Computed values

Q: What does PET-OMAD-S (machine-learned potential) give for HfMoNb in P3m1, No. 156?
A: The elastic Debye temperature is 257.6 K.

Q: What does r2SCAN meta-GGA give for silver(I) selenide in Cmcm, No. 63?
A: The elastic Debye temperature is 130.1 K.
Experiment gives Ag2Se (P212121) a Debye temperature of 141 K (298 K).

Task: estimate the r2SCAN meta-GGA result for Ta2CrRu in P4/mmm, No. 123.
Answer: elastic Debye temperature 378.1 K

Task: estimate the HSE06 hybrid DFT result for TaCoPtAl5 in Pmm2, No. 25.
Answer: elastic Debye temperature 431.4 K

Q: What does SevenNet-l3i5 (machine-learned potential) give for Sr2RhZn in P21/m?
A: The elastic Debye temperature is 175.4 K.

Q: What does DFT (PBEsol) give for MgSn4N5 in Immm, No. 71?
A: The elastic Debye temperature is 427.6 K.

Q: What does HSE06 hybrid DFT give for MgZn4S3Se2 in Imm2?
A: The elastic Debye temperature is 314.2 K.

Task: estimate the r2SCAN meta-GGA result for FePS in P2_1/c, No. 14.
Answer: elastic Debye temperature 759.2 K

Q: What does r2SCAN meta-GGA give for Ag7In in Pmmm (on the lattice of Ag7Al)?
A: The elastic Debye temperature is 226.7 K.

Task: estimate the HSE06 hybrid DFT result for Cs2PtIClBr2 in Pm, No. 6.
Answer: elastic Debye temperature 101.0 K

Task: estimate the DFT (PBEsol) result for CrFe3 in Pmmn.
Answer: elastic Debye temperature 670.1 K

Q: What does PET-MAD-S 1.6 (machine-learned potential) give for La2GaTe in R-3m?
A: The elastic Debye temperature is 189.4 K.